r2SCAN meta-GGA predicts that K4Mg2PbSn (Amm2, No. 38) has an effective mass of electrons of 0.22 m_0.
HSE06 hybrid DFT gives tetragonal WO3 (P4/ncc) a calculated minimum direct energy gap of 2.37 eV, a calculated E_gap with SO coupling of 2.33 eV and a calculated lowest direct bandgap including spin-orbit interaction of 2.33 eV. In the lab, WO3 (P21/c) shows a smallest direct gap of 3.5 eV (direct optical gap, photoelectrochemical) and a band gap of 2.7 eV.